orthorhombic RhPd6Pt5 [Immm, orthorhombic] by r2SCAN → Rh 4d projected DOS at the Fermi level (states/eV per Rh atom) 1.77, Pd 4d projected DOS at the Fermi level (states/eV per Pd atom) 1.18, Pt 5d projected DOS at the Fermi level (states/eV per Pt atom) 1.27
hexagonal Eu2Ni12P7 [P-6, hexagonal] by r2SCAN → Eu 5d projected DOS at the Fermi level (states/eV per Eu atom) 0.51, Eu 4f projected DOS at the Fermi level (states/eV per Eu atom) 0.92, Ni 3d projected DOS at the Fermi level (states/eV per Ni atom) 0.75, P 3p projected DOS at the Fermi level (states/eV per P atom) 0.41
Ba2Au3In4Sb [P-4m2] by r2SCAN → Ba 5d projected DOS at the Fermi level (states/eV per Ba atom) 0.49, Au 5d projected DOS at the Fermi level (states/eV per Au atom) 0.077, In 5s projected DOS at the Fermi level (states/eV per In atom) 0.042, In 5p projected DOS at the Fermi level (states/eV per In atom) 0.43, Sb 5s projected DOS at the Fermi level (states/eV per Sb atom) 0.024, Sb 5p projected DOS at the Fermi level (states/eV per Sb atom) 0.35
orthorhombic Ca2Ir5Si4 [Fmmm, orthorhombic] by r2SCAN → Ca 3d projected DOS at the Fermi level (states/eV per Ca atom) 0.31, Ir 5d projected DOS at the Fermi level (states/eV per Ir atom) 0.34, Si 3p projected DOS at the Fermi level (states/eV per Si atom) 0.25
rhombohedral SrHfAs2 [R3m, rhombohedral] by r2SCAN+rVV10 → Sr 4d projected DOS at the Fermi level (states/eV per Sr atom) 0.10, Hf 5d projected DOS at the Fermi level (states/eV per Hf atom) 0.16, As 4s projected DOS at the Fermi level (states/eV per As atom) 0.001, As 4p projected DOS at the Fermi level (states/eV per As atom) 0.12
orthorhombic Ga4Al5 [Cmmm, orthorhombic] by r2SCAN → Ga 4s projected DOS at the Fermi level (states/eV per Ga atom) 0.10, Ga 4p projected DOS at the Fermi level (states/eV per Ga atom) 0.27, Al 3p projected DOS at the Fermi level (states/eV per Al atom) 0.21
Y4RhIn12 [Im-3m] by r2SCAN → Y 4d projected DOS at the Fermi level (states/eV per Y atom) 0.40, Rh 4d projected DOS at the Fermi level (states/eV per Rh atom) 0.26, In 5s projected DOS at the Fermi level (states/eV per In atom) 0.045, In 5p projected DOS at the Fermi level (states/eV per In atom) 0.17
Na3U2NpN6 [C2/m] by r2SCAN → U 6d projected DOS at the Fermi level (states/eV per U atom) 0.009, U 5f projected DOS at the Fermi level (states/eV per U atom) 2.02, Np 6d projected DOS at the Fermi level (states/eV per Np atom) 0.030, Np 5f projected DOS at the Fermi level (states/eV per Np atom) 0.38, N 2p projected DOS at the Fermi level (states/eV per N atom) 0.028
orthorhombic Sr2CuHfSe5 [Cmc2_1, orthorhombic] by r2SCAN+rVV10 → Sr 4d projected DOS at the Fermi level (states/eV per Sr atom) 0.042, Cu 3d projected DOS at the Fermi level (states/eV per Cu atom) 0.70, Hf 5d projected DOS at the Fermi level (states/eV per Hf atom) 0.13, Se 4p projected DOS at the Fermi level (states/eV per Se atom) 0.46
tetragonal Mg4RhIn3 [P4/mmm, tetragonal] by r2SCAN → Rh 4d projected DOS at the Fermi level (states/eV per Rh atom) 0.46, In 5s projected DOS at the Fermi level (states/eV per In atom) 0.10, In 5p projected DOS at the Fermi level (states/eV per In atom) 0.45
tetragonal YScNi2B2C2 [P4mm, tetragonal] by r2SCAN → Y 4d projected DOS at the Fermi level (states/eV per Y atom) 0.20, Sc 3d projected DOS at the Fermi level (states/eV per Sc atom) 0.25, Ni 3d projected DOS at the Fermi level (states/eV per Ni atom) 0.16, B 2p projected DOS at the Fermi level (states/eV per B atom) 0.11, C 2p projected DOS at the Fermi level (states/eV per C atom) 0.11
hexagonal HfNi2As [P6_3/mmc, hexagonal] by r2SCAN → Hf 5d projected DOS at the Fermi level (states/eV per Hf atom) 0.66, Ni 3d projected DOS at the Fermi level (states/eV per Ni atom) 0.74, As 4s projected DOS at the Fermi level (states/eV per As atom) 0.025, As 4p projected DOS at the Fermi level (states/eV per As atom) 0.39
ScCdSn [Cmmm] by r2SCAN → Sc 3d projected DOS at the Fermi level (states/eV per Sc atom) 0.81, Cd 4d projected DOS at the Fermi level (states/eV per Cd atom) 0.006, Sn 5s projected DOS at the Fermi level (states/eV per Sn atom) 0.038, Sn 5p projected DOS at the Fermi level (states/eV per Sn atom) 0.18
cubic IrAgZn2 [Fm-3m, cubic] by r2SCAN → Ir 5d projected DOS at the Fermi level (states/eV per Ir atom) 0.51, Ag 4d projected DOS at the Fermi level (states/eV per Ag atom) 0.075, Zn 3d projected DOS at the Fermi level (states/eV per Zn atom) 0.011
monoclinic CuNiSe2 [Pc, monoclinic] by r2SCAN → Cu 3d projected DOS at the Fermi level (states/eV per Cu atom) 0.23, Ni 3d projected DOS at the Fermi level (states/eV per Ni atom) 0.74, Se 4p projected DOS at the Fermi level (states/eV per Se atom) 0.43
orthorhombic CuAuAl [Ama2, orthorhombic] by r2SCAN → Cu 3d projected DOS at the Fermi level (states/eV per Cu atom) 0.076, Au 5d projected DOS at the Fermi level (states/eV per Au atom) 0.063, Al 3p projected DOS at the Fermi level (states/eV per Al atom) 0.29